Calculated properties

MgCdZnSe3 (magnesium cadmium zinc selenide) (#186) by HSE06 => computed bandgap 2.11 eV
La6LuScO2 (lanthanum lutetium scandium oxide) (#225), biaxially strained by +0.5% in the (001) plane by HISS+SOC => computed bandgap 0.00 eV